First-principles data

ωB97X-D3(BJ) predicts that the reactant-side complex (gas-phase protolysis, RuF5 + CH3CH2OH → Ru(CH3CH2O)F4 + HF) (quartet PES) has a Ru-F distance (bond that the reaction breaks) of 1.84 Å, a Ru-F Mayer bond order (bond that the reaction breaks) of 0.86, a H-O distance (bond that the reaction breaks) of 0.97 Å, a H-O Mayer bond order (bond that the reaction breaks) of 0.93, a Ru-O distance (bond that the reaction forms) of 2.08 Å and a Ru-O Mayer bond order (bond that the reaction forms) of 0.45.